According to DFT (PBE), Ga3Al2AsSb4 (Imm2, no. 44) has an atomic volume of 29.0 A^3/atom. At the rVV10 level, PZO (PbZrO3) (P4mm, no. 99) (+3.6% equibiaxial strain in (100), other strain components zero) shows a CBM effective mass of 0.36 m_e.